{"compound": "hydrogen interstitial at the NiSi(212)/Si(001) interface", "system": "1.69×10¹⁴ per cm²", "method": "HSE06 hybrid DFT", "remark": "a nearly equal site gives another shift; the contact is strongly strained; an idealized interface; the same calculation in r2SCAN failed its lab check", "segregation energy from bulk Si [eV]": -1.62, "segregation energy from bulk NiSi [eV]": -0.78, "site energy inside NiSi with respect to that inside Si [eV]": -0.84}